Substitutional tellurium on the oxygen site in wurtzite zinc oxide in P6_3mc (charge +1, spin 1/2, about C1 symmetry, nucleus: Zn with 3 O at 1.94 to 1.95 Å and 1 Te at 2.64 Å, 2.64 Å from the atom with the most spin) was studied in r2SCAN on HSE06 geometries (remark: the isotropic part lacks core polarization), where its ⁶⁷Zn Fermi contact parameter a equals -33.2 MHz and its axial hyperfine parameter b(⁶⁷Zn) (where A∥ = a + 2b) equals 6.03 MHz.